Simulation summary

When the (010) surface of Be2ZnSe3 (space group Cc) (16.9 Å film) is calculated with HSE06, the mean distance to the nearest neighbour is 2.242 Å, the distance between the film's outermost nuclei is 15.32 Å and the shortest distance between two atoms is 2.138 Å.
We ran PBEsol on a neutral Ru vacancy defect in LaRu$_{4}$Y (space group F$\bar{4}$3m) (24-atom simulation cell) and found that its density of states within about 0.4 eV of the Fermi level is 1.286 states/eV per atom.
We ran HSE06+D3(BJ) on a neutral Zr-on-Pt antisite defect in PtS$_{6}$Zr$_{2}$ (space group P$\bar{3}$m1) (36-atom simulation cell) and found that its calculated widest gap near the Fermi level is 1.208 eV and its calculated gap between filled and empty levels is 1.208 eV.
When Ga substituting for Ge (site 1 of 3) in Ge$_{4}$Ni$_{3}$PdSr$_{2}$ (space group C222) (1 in every 12 substituted) is calculated with r2SCAN, the substitution energy is 0.05 eV.
We ran GAM on a (10$\bar{1}$0)-oriented surface of AlAs$_{3}$Ga$_{2}$ (space group P31m) (thickness t = 18.0 Å) and found that its ionization energy is 4.91 eV.
When a (001)-oriented surface of CaO$_{5}$Se$_{2}$ (space group C2/c) (thickness t = 8.0 Å) is calculated with HSE06, the calculated band gap is 5.19 eV.
We ran r²SCAN+D3(BJ)-ATM on neutral interstitial N in Nb$_{3}$Rh$_{7}$ (space group P$\bar{1}$) (30-atom simulation cell) and found that its density of states within about 0.4 eV of the Fermi level is 0.629 states/eV per atom.
When Mg$_{4}$Ni$_{3}$O$_{8}$Zn (space group P$\bar{6}$m2) is calculated with SevenNet-0 (machine-learned potential), the bulk modulus is 118 GPa.
When Lu6Al2N (space group Fm-3m) is calculated with N12, the density of states within about 0.4 eV of the Fermi level is 0.741 states/eV per atom.
We ran r²SCAN+rVV10 on a neutral Fe-on-Cr antisite defect in Cr$_{3}$FeMn$_{2}$O$_{8}$ (space group R$\bar{3}$m) (28-atom supercell, elemental reference states) and found that its defect formation energy is 2.00 eV.
We ran r2SCAN on a (11$\bar{2}$0)-oriented surface of Co$_{2}$Ga$_{4}$IrNi (space group R$\bar{3}$m) (thickness t = 10.3 Å) and found that its calculated band gap is 0.00 eV.
When Hf$_{4}$NbZn$_{5}$ (space group P4/mmm) is calculated with BEEF-vdW (remark: doubtful: it includes the strain energy of another functional's geometry), the energy of formation is -0.11 eV/atom.
We ran r2SCAN on a sheet of SnTe$_{2}$Zn (space group P6$_{3}$mc) (1 ML) and found that its calculated smallest direct gap is 1.431 eV.
When AsBi$_{3}$Sb$_{2}$Y$_{6}$ (space group C2) is calculated with r2SCAN, the density is 6.860 g/cm³, the mean distance to the nearest neighbour is 3.035 Å, the lattice constant a is 7.603 Å, the lattice constant b is 13.15 Å, the lattice constant c is 7.595 Å and the β of the conventional cell is 109.4 °.
When a (110)-oriented surface of NiSe$_{4}$Y$_{5}$ (space group I4/m) (thickness t = 12.6 Å) is calculated with r²SCAN+rVV10, the surface energy is 0.93 J/m2.
When AgCu3Zn4 (space group P4/mmm) is calculated with r2SCAN, the density of states within about 0.4 eV of the Fermi level is 0.242 states/eV per atom.